Calculated properties

Task: estimate the HSE06 hybrid DFT result for aluminum on the hafnium site next to aluminum on the hafnium site in monoclinic hafnium dioxide (M_tot = 0 μ_B at q = 0, M_tot = 1 μ_B at q = -1, metastable state at q = -1) (remark: a lower electronic state was found; one charge is never the lowest (negative U); from an extrapolated curve; such barriers missed their lab check, and real ones can be far lower).
Answer: classical thermal barrier for electron capture from the 1D configuration-coordinate model, starting charge state 0 0.06 eV and non-radiative electron-capture barrier by Marcus theory, starting from charge state 0 0.00 eV

Q: What does HSE06 hybrid DFT give for a silicon vacancy in ZrSiO4 (zirconium(IV) silicate) [I4_1/amd] (spin-polarized, total moment 1 μB at charge state -3 and 0 μB at charge state -4) (remark: one charge is never the lowest (negative U); the carrier changes its orbital on the way; such barriers missed their lab check, and real ones can be far lower)?
A: The classical thermal barrier for electron capture from the 1D configuration-coordinate model, starting charge state -3 is 0.63 eV, the non-radiative electron-capture barrier by Marcus theory, starting from charge state -3 is 0.68 eV and the hole capture barrier from Marcus theory (initial charge state -4) is 0.22 eV.

Q: What does DD-r2SCAN give for a chromium interstitial next to substitutional boron in Si (elemental silicon) (spin-polarized, total moment 4 μB at charge state +1 and 5 μB at charge state 0) (remark: from an extrapolated curve; such barriers missed their lab check, and real ones can be far lower)?
A: The classical activation energy for hole capture at charge 0, from the CC diagram is 0.02 eV.

Q: What does HISS give for As on Ge's site next to C on Ge's site in diamond-cubic Ge [Fd-3m] (net spin 0 μB at charge +1 and 1 μB at charge 0) (remark: a lower electronic state was found; the pair isn't bound at some charges; one vibration describes it poorly; from an extrapolated curve; such barriers missed their lab check, and real ones can be far lower)?
A: The classical thermal barrier for electron capture from the 1D configuration-coordinate model, starting charge state +1 is 0.00 eV, the non-radiative electron-capture barrier by Marcus theory, starting from charge state +1 is 0.00 eV and the hole capture barrier from Marcus theory (initial charge state 0) is 0.04 eV.